Task: estimate the DFT (PBEsol) result for polar orthorhombic (Pca21) ZrO2 with La on 12.5% of the cation sites and compensating vacancies on 3.12% of the O sites (clamped to the polar phase's (111) plane at 0% biaxial strain, in its own lowest orientation, one quasi-random Zr28La4O62 cell) (remark: not checked against measurements; the best-oriented polar phase is strongly distorted).
Answer: shortest lattice parameter of the pseudocubic cell 5.130 Å, pseudocubic lattice parameter bpc, with apc ≤ bpc ≤ cpc 5.187 Å and longest pseudocubic lattice constant 5.254 Å

Q: What does LAK on r²SCAN geometries give for a Ga atom (bonded to 5 O at 1.87 to 2.08 Å) in amorphous Ga2O3 (defect-free, quenched sample 8) (remark: such values missed their lab check; a learned potential made the glass)?
A: The ⁷¹Ga C_Q is 29.8 MHz.

Task: estimate the DFT (r2SCAN) result for Mg on Hf's site next to Ta on Hf's site in HfZrO4 [Pc] (an ordered alloy, in its lowest form at each charge) (remark: the supercell may bias an open shell's anisotropy; not checked against measurements).
Answer: lowest principal elastic dipole moment at charge -2 and EF = Ev (positive sign: defect expands the lattice) -3.2 eV, elastic dipole P_mid (intermediate eigenvalue, positive for outward expansion of the crystal), charge -2, EF = VBM 2.7 eV and maximum eigenvalue of the elastic dipole tensor Pij for q = -2 and EF = E_VBM (positive = expansive) 4.8 eV

Q: What does ωB97M-V/C-PCM//B3LYP-D4 give for the aqueous cleavage of the Si-O bond of Si-OH at a corner of the cube Si8O12, whose other corners bear H (a cluster model of SiO2) by HF (3 further explicit waters, etchant at 1 mol/L, an alternative to the lowest path found, associative path) (remark: this method missed its lab check)?
A: The effective activation Gibbs energy at 25 °C (maximum rise above the lowest preceding minimum, reactants included) is 78.0 kJ/mol.